formula & space group & system & functional & remark & result \\
\hline
FrK2As & Fm-3m & (110) surface, 8.8 Å film & r2SCAN+D4 & doubtful: the gap is so narrow that the bands may be crossed or inverted & calculated minimum direct band gap 0.187 eV \\
MgPd$_{5}$Ga & P4/mmm, No. 123 & neutral Pd$_{\mathrm{Mg}}$, 28-atom supercell & hybrid DFT (HSE06) & - & DOS near E$_{F}$ (about ±0.4 eV) 0.328 states/eV per atom \\
Ca$_{2}$AlTaO$_{6}$(010) slab & P2$_{1}$/c, No. 14 & 10.8 Å thick & DFT (r2SCAN) & - & CBM depth below vacuum 2.23 eV \\
Sr2Ca2Si3GeN4 & Pm & - & PET-OMat-S (machine-learned potential) & - & arithmetic mean of the Voigt and Reuss shear moduli 37.52 GPa; Young's modulus (Voigt–Reuss–Hill average) 95.77 GPa; Γ-point frequency of the computational cell's topmost phonon branch 863.5 cm-1; ν (Hill average) 0.276; polycrystalline longitudinal elastic wave velocity v$_{l}$ 5.588 km/s; speed of sound (shear waves, polycrystal) 3.108 km/s \\